{"formula": "amorphous In-Ga-Zn oxide (In:Ga:Zn = 1:4:1)", "case": "O atom (bonded to 3 Ga; 2.48 Å from the defect) at interstitial H (charge +1; as a hydroxyl; nearest metals Zn at 2.4 Å, Ga at 2.5 Å, Ga at 2.5 Å, In at 2.7 Å and In at 2.8 Å)", "xc": "LAK on r²SCAN geometries", "remark": "such values missed their lab check; a learned potential made the glass", "electric quadrupole coupling constant C_Q of the O-17 nucleus [MHz]": 4.39}
{"formula": "amorphous mixed oxide of indium, gallium and zinc in the atomic proportions 3:1:1", "case": "O atom (bonded to 1 In, 1 Ga and 1 Zn; 3.91 Å from the defect) at interstitial H (charge -1; as a hydroxyl; nearest metals Ga at 2.4 Å, Zn at 2.5 Å, In at 2.6 Å, In at 2.8 Å and In at 2.9 Å)", "xc": "LAK on r²SCAN geometries", "remark": "such values missed their lab check; a learned potential made the glass; it may ionize in a larger cell; metals trap two of the electrons, and in HSE06 such forms are almost never as stable as charge +1; includes a lasting rearrangement of the glass", "electric quadrupole coupling constant C_Q of the O-17 nucleus [MHz]": 4.54}
{"formula": "a-Ga-Zn-O (cation ratio Ga:Zn = 1:1)", "case": "O atom (bonded to 2 Ga and 1 Zn; 3.51 Å from the defect) at interstitial H (charge -1; as a hydroxyl; nearest metals Zn at 2.3 Å, Zn at 2.4 Å, Ga at 2.6 Å, Zn at 2.9 Å and Ga at 2.9 Å)", "xc": "LAK on r²SCAN geometries", "remark": "such values missed their lab check; a learned potential made the glass; metals trap two of the electrons; includes a lasting rearrangement of the glass", "electric quadrupole coupling constant C_Q of the O-17 nucleus [MHz]": 4.79}
{"formula": "a-Ga-Zn-O (cation ratio Ga:Zn = 5:1)", "case": "O atom (bonded to 3 Ga; to 4 Ga without the defect; 1.37 Å from the defect) at an O vacancy with one H 3.9 Å away (charge +1; as H on metal; the missing O was bonded to 3 Ga; the metals nearest to the vacant site are Ga at 1.8 Å, Ga at 2.1 Å, Ga at 2.4 Å, Ga at 2.9 Å and Ga at 3.2 Å)", "xc": "DFT (r2SCAN)", "remark": "such values missed their lab check; a learned potential made the glass", "electric quadrupole coupling constant C_Q of the O-17 nucleus [MHz]": 5.27, "asymmetry ηQ of the quadrupole coupling tensor": 0.57}
{"formula": "a-InGaZnO4 model prepared by cooling at 270 K/ps", "case": "O atom (bonded to 1 In, 1 Ga and 1 Zn; 2.98 Å from the defect) at interstitial H (charge +1; as a hydroxyl; nearest metals Zn at 2.6 Å, In at 2.6 Å, In at 2.7 Å, Zn at 2.9 Å and Ga at 3.2 Å)", "xc": "HSE06 on r²SCAN geometries", "remark": "such values missed their lab check; a learned potential made the glass; includes a lasting rearrangement of the glass", "electric quadrupole coupling constant C_Q of the O-17 nucleus [MHz]": 3.52}
{"formula": "a-In-Zn-O (cation ratio In:Zn = 5:1)", "case": "O atom (neighbours In at 2.12 Å (which has 5 O), In at 2.23 Å (6 O), In at 2.40 Å (6 O), In at 2.43 Å (6 O); 1.73 Å from the defect) at an O vacancy with one H 4.1 Å away (charge +1; as H on metal; the missing O was bonded to 4 In; the metals nearest to the vacant site are In at 2.2 Å, In at 2.3 Å, In at 2.5 Å, In at 2.7 Å and Zn at 2.9 Å)", "xc": "DFT (r2SCAN)", "remark": "such values missed their lab check; a learned potential made the glass; the sign means little, as η is near 1", "electric quadrupole coupling constant C_Q of the O-17 nucleus [MHz]": 1.40, "asymmetry ηQ of the quadrupole coupling tensor": 0.82}
{"formula": "a-In-Ga-O (cation ratio In:Ga = 1:2)", "case": "O atom (bonded to 1 In and 2 Ga at 1.83 to 2.16 Å), no defects, quench #4", "xc": "HSE06 on r²SCAN geometries", "remark": "such values missed their lab check; a learned potential made the glass", "electric quadrupole coupling constant C_Q of the O-17 nucleus [MHz]": 5.15}
{"formula": "amorphous mixed oxide of indium, gallium and zinc in the atomic proportions 1:3:6", "case": "O atom (bonded to 1 In, 1 Ga and 2 Zn; 2.90 Å from the defect) at an O vacancy holding two H (charge 0; as two H on metals; the missing O was bonded to 1 Ga and 3 Zn; nearest metals Ga at 1.6 Å, Zn at 2.1 Å, Zn at 2.2 Å, Zn at 2.7 Å and Zn at 3.4 Å)", "xc": "DFT (r2SCAN)", "remark": "such values missed their lab check; a learned potential made the glass", "electric quadrupole coupling constant C_Q of the O-17 nucleus [MHz]": -2.90, "asymmetry ηQ of the quadrupole coupling tensor": 0.40}
{"formula": "amorphous mixed oxide of indium, gallium and zinc in the atomic proportions 4:1:1", "case": "O atom (bonded to 1 In, 1 Ga and 1 Zn; to 1 In, 1 Ga and 2 Zn without the defect; 3.91 Å from the defect) at interstitial H (charge +1; as a hydroxyl; nearest metals Ga at 2.3 Å, Ga at 2.6 Å, In at 2.7 Å, Zn at 3.2 Å and In at 3.2 Å)", "xc": "HSE06 on r²SCAN geometries", "remark": "such values missed their lab check; a learned potential made the glass", "electric quadrupole coupling constant C_Q of the O-17 nucleus [MHz]": -3.11}
{"formula": "a-Ga-Zn-O (cation ratio Ga:Zn = 1:5)", "case": "O atom (bonded to 4 Zn at 1.91 to 2.12 Å), no defects, quench #4", "xc": "HSE06 on r²SCAN geometries", "remark": "such values missed their lab check; a learned potential made the glass; the sign means little, as η is near 1", "electric quadrupole coupling constant C_Q of the O-17 nucleus [MHz]": 1.59}
{"formula": "a-In-Ga-O (cation ratio In:Ga = 1:1)", "case": "O atom (bonded to 2 In and 1 Ga; 1.80 Å from the defect) at interstitial H (charge +1; as a hydroxyl; nearest metals In at 2.7 Å, In at 2.7 Å, In at 2.8 Å, Ga at 3.0 Å and Ga at 3.4 Å)", "xc": "LAK on r²SCAN geometries", "remark": "such values missed their lab check; a learned potential made the glass", "electric quadrupole coupling constant C_Q of the O-17 nucleus [MHz]": 2.94}
{"formula": "amorphous mixed oxide of indium, gallium and zinc in the atomic proportions 1:2:1", "case": "O atom (bonded to 2 Ga and 1 Zn at 1.80 to 1.94 Å), no defects, quench #5", "xc": "HSE06 on r²SCAN geometries", "remark": "such values missed their lab check; a learned potential made the glass", "electric quadrupole coupling constant C_Q of the O-17 nucleus [MHz]": 5.12}
{"formula": "a-In-Ga-O (cation ratio In:Ga = 1:5)", "case": "O atom (bonded to 3 Ga; 3.27 Å from the defect) at interstitial H (charge +1; as a hydroxyl; nearest metals Ga at 2.5 Å, In at 2.6 Å, Ga at 2.6 Å, Ga at 2.7 Å and In at 2.8 Å)", "xc": "LAK on r²SCAN geometries", "remark": "such values missed their lab check; a learned potential made the glass", "electric quadrupole coupling constant C_Q of the O-17 nucleus [MHz]": 4.79}
{"formula": "a-Ga-Zn-O (cation ratio Ga:Zn = 2:1)", "case": "O atom (bonded to 3 Ga; 3.11 Å from the defect) at an O vacancy holding one H (charge +1; as H on metal; the missing O was bonded to 2 Ga and 2 Zn; nearest metals Ga at 2.2 Å, Zn at 2.4 Å, Ga at 2.4 Å, Zn at 2.6 Å and Ga at 3.5 Å)", "xc": "LAK on r²SCAN geometries", "remark": "such values missed their lab check; a learned potential made the glass; the sign means little, as η is near 1", "electric quadrupole coupling constant C_Q of the O-17 nucleus [MHz]": 3.84}
{"formula": "amorphous mixed oxide of indium, gallium and zinc in the atomic proportions 1:1:4", "case": "O atom (bonded to 2 In and 2 Zn; 3.87 Å from the defect) at interstitial H (charge -1; as H on metal; nearest metals In at 1.8 Å, In at 2.1 Å, Zn at 2.2 Å, Zn at 2.4 Å and Zn at 3.2 Å)", "xc": "LAK on r²SCAN geometries", "remark": "such values missed their lab check; a learned potential made the glass; usually not the lowest form at this charge", "electric quadrupole coupling constant C_Q of the O-17 nucleus [MHz]": 2.60}
{"formula": "a-In-Zn-O (cation ratio In:Zn = 1:2)", "case": "O atom (bonded to 3 In and 1 Zn at 1.99 to 2.43 Å), no defects, quench #7", "xc": "DFT (r2SCAN)", "remark": "such values missed their lab check; a learned potential made the glass", "electric quadrupole coupling constant C_Q of the O-17 nucleus [MHz]": 3.06, "asymmetry ηQ of the quadrupole coupling tensor": 0.53}
{"formula": "a-In-Ga-O (cation ratio In:Ga = 2:1)", "case": "O atom (bonded to 3 In and 1 Ga; 3.84 Å from the defect) at an O vacancy (charge +2; the missing O was bonded to 3 In; nearest metals In at 2.2 Å, In at 2.3 Å, In at 2.5 Å, In at 3.4 Å and In at 3.4 Å)", "xc": "DFT (r2SCAN)", "remark": "such values missed their lab check; a learned potential made the glass", "electric quadrupole coupling constant C_Q of the O-17 nucleus [MHz]": -2.57, "asymmetry ηQ of the quadrupole coupling tensor": 0.35}
{"formula": "amorphous In-Ga-Zn oxide (In:Ga:Zn = 5:1:6)", "case": "O atom (bonded to 2 In and 2 Zn; 3.03 Å from the defect) at an O vacancy with one H 3.7 Å away (charge -1; as H on metal; the missing O was bonded to 2 In and 2 Zn; the metals nearest to the vacant site are Zn at 1.8 Å, In at 2.0 Å, Zn at 2.3 Å, In at 2.7 Å and In at 3.4 Å)", "xc": "LAK on r²SCAN geometries", "remark": "such values missed their lab check; a learned potential made the glass; it may ionize in a larger cell; metals trap two of the electrons, and in HSE06 such forms are almost never as stable as charge +1", "electric quadrupole coupling constant C_Q of the O-17 nucleus [MHz]": -1.94}
{"formula": "amorphous In-Ga-Zn oxide (In:Ga:Zn = 10:1:1)", "case": "O atom (bonded to 4 In at 2.14 to 2.32 Å), defect-free, quenched sample 6", "xc": "DFT (r2SCAN)", "remark": "such values missed their lab check; a learned potential made the glass", "electric quadrupole coupling constant C_Q of the O-17 nucleus [MHz]": -2.73, "asymmetry ηQ of the quadrupole coupling tensor": 0.70}
{"formula": "amorphous mixed oxide of indium, gallium and zinc in the atomic proportions 2:3:1", "case": "O atom (bonded to 2 In and 1 Ga; to 3 In and 1 Ga without the defect; 2.95 Å from the defect) at interstitial H (charge +1; as a hydroxyl; nearest metals Ga at 2.4 Å, Ga at 2.5 Å, In at 2.7 Å, Ga at 2.9 Å and Ga at 3.0 Å)", "xc": "DFT (r2SCAN)", "remark": "such values missed their lab check; a learned potential made the glass", "electric quadrupole coupling constant C_Q of the O-17 nucleus [MHz]": 3.30, "asymmetry ηQ of the quadrupole coupling tensor": 0.69}
{"formula": "a-In-Zn-O (cation ratio In:Zn = 1:5)", "case": "O atom (bonded to 1 In and 2 Zn at 1.91 to 2.02 Å), no defects, quench #6", "xc": "HSE06 on r²SCAN geometries", "remark": "such values missed their lab check; a learned potential made the glass", "electric quadrupole coupling constant C_Q of the O-17 nucleus [MHz]": 4.80}
{"formula": "amorphous In-Ga-Zn oxide (In:Ga:Zn = 1:3:2)", "case": "O atom (bonded to 3 Ga; to 2 Ga without the defect; 2.83 Å from the defect) at an O vacancy with one H 3.6 Å away (charge -1; as H on metal; the missing O was bonded to 1 Ga and 3 Zn; the metals nearest to the vacant site are Zn at 1.2 Å, Ga at 1.6 Å, Zn at 2.4 Å, Ga at 3.0 Å and Ga at 3.5 Å)", "xc": "HSE06 on r²SCAN geometries", "remark": "such values missed their lab check; a learned potential made the glass; metals trap two of the electrons, and in HSE06 such forms are almost never as stable as charge +1", "electric quadrupole coupling constant C_Q of the O-17 nucleus [MHz]": 4.36}
{"formula": "amorphous mixed oxide of indium, gallium and zinc in the atomic proportions 1:1:2", "case": "O atom (bonded to 2 Ga and 1 Zn; to 1 In, 2 Ga and 1 Zn without the defect; 3.02 Å from the defect) at interstitial H (charge -1; as a hydroxyl; nearest metals Ga at 2.3 Å, Zn at 2.5 Å, Ga at 2.5 Å, Ga at 2.8 Å and Zn at 3.0 Å)", "xc": "HSE06 on r²SCAN geometries", "remark": "such values missed their lab check; a learned potential made the glass; metals trap two of the electrons, and in HSE06 such forms are almost never as stable as charge +1; includes a lasting rearrangement of the glass", "electric quadrupole coupling constant C_Q of the O-17 nucleus [MHz]": 5.25}
{"formula": "amorphous Ga2O3 (a-Ga2O3)", "case": "O atom (bonded to 3 Ga; 3.96 Å from the defect) at an O vacancy (charge +2; the missing O was bonded to 3 Ga; nearest metals Ga at 2.0 Å, Ga at 2.2 Å, Ga at 2.6 Å, Ga at 3.1 Å and Ga at 3.4 Å)", "xc": "HSE06 on r²SCAN geometries", "remark": "such values missed their lab check; a learned potential made the glass", "electric quadrupole coupling constant C_Q of the O-17 nucleus [MHz]": 5.27}